DFT results

formula & space group & system & functional & remark & work function φ [eV] & observed \\
\hline
Mn₂CoAu(110) surface & P4/mmm & 6.3 Å thick layer & GGA-PBEsol & not the ground state & 4.6 & - \\
ordered Hf₀.₅Zr₀.₅As₂(100) surface & Pmn2₁ & 3.6 Å thick layer & GGA-PBE & - & 4.4 & - \\
MoN(101̄0) surface & P6₃/mmc & 4.9 Å thick layer & r²SCAN & - & 4.5 & MoN (phase not stated): work function = 5.33 eV (capacitor top electrode material) \\
TaW & - & (010)-oriented film, t_film ≈ 12 Å, surface ∥ parent {110}_cubic, outermost Ta → Nb & GGA-PBE & - & 4.6 & - \\
TaMoS₄ & C2/m & ultrathin sheet, 1 ML & PBE+D3(BJ) & - & 5.9 & - \\
Ni3Sb & Pmmn & (100) surface, 8.6 Å film & GGA-PBE & - & 4.7 & - \\
SnMoSSe3 & Cm & sheet, 2 layers & PBE+D3(BJ) & - & 5.3 & - \\
IrSn₄(110) surface & Ccce & 5.6 Å thick layer & RPBE & - & 4.1 & - \\